rev-vdW-DF2 predicts that an adlayer of MeCp on Rh(100) (1.16 nm² cell) (remark: not checked against measurements; a forced packing, past saturation) has an E_f per adsorbate at 4.3 nm⁻² (average, referenced to CH4(g) and H2(g)) of 5.19 eV.

rev-vdW-DF2 gives the band of the O-H stretch of hydrogen-bonded OH bonded to three Hf (one mode per cell) at the reacting site after the step N-H* + HfCl4 → N-HfCl3* + HCl on monoclinic HfO2(001) surface after amination, with 3.8 bridging NH2 per nm² and 3.8 bridging OH per nm² (1.1 nm² cell) (remark: not checked against measurements; the product may have lower forms) an IR intensity per cell with the field normal to the surface of 1.5 km/mol.

r2SCAN+rVV10 gives the etch step F(g) → F (on the site's own Si), with the surface's Si-Si parted (the first reaction of F• near the Si-Si dimer bond of (*Si)2(*SiF)SiF; biaxially strained by -2%) on Si(100)-(2×1), with one F on each dimer atom (1.14 nm² cell) (remark: not checked against measurements) a ΔE (separated reactants → product) of -3.73 eV.

rev-vdW-DF2 predicts that the CH3CCH* → CH3CC* + H* step on a θ-CuAl2(101) slab with mixed Al/Cu termination (remark: this method missed its lab check) has a barrier height from the adsorbed reactant to the transition state of 1.71 eV and a transition-state energy referenced to the vapor-phase reactant of -0.21 eV.

r2SCAN ΔSCF on r2SCAN+rVV10 geometries predicts that a C atom (in C5H7O2; bonded to O and 2 C; one of 2 alike) of reacted acetylacetone (enol) (split into C5H7O2 (on Sn) and H (on O)) on bare rutile-phase SnO2 (110) substrate (coverage 0.78 per nm²) (remark: its lab check passed, but had no case like this; other products may be lower; less sure, as electrons probably drifted into a level that the hole pulls down) has a C 1s binding energy (referenced to the vacuum level of the adsorbate-free surface, calibrated to one measured line) of 292.91 eV.

RPBE//rev-vdW-DF2 predicts that the CCCH2CH2CCCH2CH ring adsorbed on Ir(100) (remark: the same calculation in rev-vdW-DF2 missed its lab check) has a formation energy relative to CH4(g) and H2(g) of 9.31 eV.

r2SCAN gives the Ru_Si defect in 4H-silicon carbide (on the hexagonal site of Si, net spin 1 μB at charge +1 and 0 μB at charge 0) (remark: such values missed their lab check) an emission linewidth at 0 K for electron capture by the +1 charge state of 0.34 eV.

RPBE ΔSCF on r2SCAN+rVV10 geometries gives an N atom (bonded to 2 C and Si) of intact adsorbed SiH3(NMe2) on O-covered Mo(110) (0.50 ML, threefold sites, 2×1) (coverage 0.89 per nm²) (remark: its lab check passed, but had no case like this; at best metastable, as a reacted form is lower) a N 1s binding energy (referenced to the Fermi level, calibrated to one measured line) of 398.71 eV.